DFT results

When Mo(CO)4* → Mo(CO)3* + CO* on Mo(110) is calculated with rev-vdW-DF2, the r(Mo···C) of the scissile bond in the transition structure is 2.65 Å, the modulus of the imaginary harmonic frequency of the transition structure on a rigid slab is 179 1/cm, the Bader charge on the adsorbate in the transition state (net) is -3.37 e and the ZPE correction to the forward barrier is -0.03 eV.